Calculated properties

Sc11Rh4Ga9 [Cmmm]
functional: r²SCAN
Ga 4p orbital occupancy per atom: 2.4
DOS-weighted average of E − E$_{F}$ over occupied Ga 4p states: -2.46 eV

Pr$_{3}$Pt$_{3}$Sb$_{4}$ [I$\bar{4}$3d]
functional: r²SCAN
average Bader charge of Pr: 1.64 e
average Bader charge of Pt: -1.29 e
average Bader charge of Sb: -0.26 e